DFT results

r²SCAN+U predicts that orthorhombic MnGeO₄ (space group Cmmm, orthorhombic) (remark: without LO-TO splitting) has a highest-frequency Γ mode without LO–TO splitting of 828 1/cm.